* tetragonal Co2Ni3Cu (space group P4/mmm, #123): r2SCAN atomic volume 10.7 Å³ per atom
* monoclinic Na2AgU2Se6 (space group C2/m, #12): r2SCAN+rVV10 shifted to the HSE06 gap refractive index n for 589 nm light polarised at 6° to the c axis 2.70, refractive index along the b axis at 589 nm 2.79, n(589 nm) nearly ⊥ bc 2.80